compound & space group & functional & remark & result \\
\hline
AgBr2Li & I-42d, no. 122 & r2SCAN+rVV10 & - & rigidity modulus 3.6 GPa; Young's modulus 10.3 GPa \\
Na3TmHg2Pb2 & Pn-3m & DFT (r2SCAN) & 4f moments left out & magnetic moment per atom 0.0 Bohr magnetons per atom \\
La2Pt2In & P4/mbm & DFT (r2SCAN) & - & current spin polarisation (positive for majority spin) 0.0 %; lowest plasma frequency ωp along any direction 3.60 eV; ωp (maximum over directions) 4.07 eV; resistivity–mean free path product 17.2 10⁻¹⁶ Ω m²; ρ0λ along the optimal transport axis 16.2 10⁻¹⁶ Ω m²; resistivity × electron MFP, worst axis 17.8 10⁻¹⁶ Ω m² \\
AgAsIn2Se2 & R3m, no. 160 & r2SCAN+rVV10 & - & volume 26 Å3/atom \\